Simulation summary

| Formula | Symmetry | Theory | Remark | Formation enthalpy [eV atom⁻¹] |
|---|---|---|---|---|
| HfZr2TiS4O4 | C2 | LDA | doubtful: it includes the strain energy of another functional's geometry | -2.39 |